compound & system & theory & remark & transition-state level, with the zero of energy at the separated reactants [eV] & energy barrier with respect to the adsorbed state [eV] & ΔE_TS, inhibited minus uninhibited surface, each at its best site [eV] & E(adsorbed products) − E(separated reactants) [eV] \\
\hline
methylated amorphous SiO2 with 2.8 × 10¹⁴ Si-CH3/cm² and 1.4 × 10¹⁴ OH/cm² (SiOCH model) & reaction C-H* + RuO4 → C-(RuO4·H)* at a full inhibitor layer of butylphosphonic acid (bound by BuPO3H2 + OH* → PC4H10O3* + H2O; 0.7 per nm²), 1.45 nm² periodic slab model & rev-vdW-DF2//r2SCAN+rVV10 & not checked against measurements; one patch of a glass that a learned potential made; the slab may have a lower form & 0.88 & 1.20 & 0.06 & -0.67 \\